Calculated properties

baddeleyite-type hafnium dioxide, Sr_Hf-W_Hf associate, charge +1, spin 1/2, about C1 symmetry, nucleus: Hf with 7 O at 2.02 to 2.24 Å, 3.08 Å from the atom with the most spin
functional: DD-PBE0 on HSE06 geometries
remark: this charge is never the stable one; the isotropic part lacks core polarization
isotropic ¹⁷⁷Hf hyperfine coupling a: -7.40 MHz
axial ¹⁷⁷Hf hyperfine coupling b (A∥ = a + 2b): -0.36 MHz